[r²SCAN+U shifted to the HSE06 gap] GdV(PO4)2 (C2): n(0) = 1.77, electronic contribution to the dielectric constant = 3.12, optical constant n at 589 nm = 1.79, zero-frequency electronic birefringence Δn(0) = 0.082, birefringence value (Δn) at λ = 589 nm = 0.093, νd = 49
[r²SCAN+rVV10 shifted to the HSE06 gap] Rb2SeCl4 (I4/mmm): n(0) = 1.83, electronic contribution to the dielectric constant = 3.36, optical constant n at 589 nm = 1.89, zero-frequency electronic birefringence Δn(0) = 0.380, birefringence value (Δn) at λ = 589 nm = 0.443, νd = 18
[r²SCAN shifted to the HSE06 gap] SrLaCuGaO5 (Cm): n(0) = 2.01, electronic contribution to the dielectric constant = 4.05, optical constant n at 589 nm = 2.09, zero-frequency electronic birefringence Δn(0) = 0.203, birefringence value (Δn) at λ = 589 nm = 0.275, νd = 16
[r²SCAN+rVV10 shifted to the HSE06 gap] Cs2RhO3 (Cmcm): n(0) = 1.84, electronic contribution to the dielectric constant = 3.37, optical constant n at 589 nm = 2.43, zero-frequency electronic birefringence Δn(0) = 0.318, birefringence value (Δn) at λ = 589 nm = 1.638, threshold energy for direct absorption of 1 per micrometer = 2.10 eV
[r²SCAN shifted to the HSE06 gap] NdGa3(BO3)4 (R32): n(0) = 1.78, electronic contribution to the dielectric constant = 3.17, optical constant n at 589 nm = 1.80, zero-frequency electronic birefringence Δn(0) = 0.062, birefringence value (Δn) at λ = 589 nm = 0.064, νd = 66
[r²SCAN shifted to the HSE06 gap] gold aluminum sulfide AuAl5S8 (F-43m): n(0) = 2.54, electronic contribution to the dielectric constant = 6.43, optical constant n at 589 nm = 2.71, threshold energy for direct absorption of 1 per micrometer = 2.36 eV, theoretical absorption onset energy minus bandgap = 0.29 eV, threshold energy for direct absorption of 10 per micrometer = 3.83 eV
[r²SCAN+U shifted to the HSE06 gap] monoclinic manganese metagermanate: n(0) = 1.87, electronic contribution to the dielectric constant = 3.50, optical constant n at 589 nm = 1.91, zero-frequency electronic birefringence Δn(0) = 0.035, birefringence value (Δn) at λ = 589 nm = 0.036, νd = 28; vs measured: MnGeO3 (orthopyroxene (enstatite type), Pbca): refractive index 1.826 (single crystal, at 589 nm, least principal value)
[r²SCAN shifted to the HSE06 gap] lanthanum yttrium oxide La3Y5O12 (P1): n(0) = 1.92, electronic contribution to the dielectric constant = 3.67, optical constant n at 589 nm = 1.95, zero-frequency electronic birefringence Δn(0) = 0.004, birefringence value (Δn) at λ = 589 nm = 0.004, νd = 40